* Cs2BaAu3Sn2 (R-3m), no spin: GGA-PBE cell volume per atom 38.8 Å³ per atom
* Na2LiAu3 (P6_3/mmc): r²SCAN cell volume per atom 19.2 Å³ per atom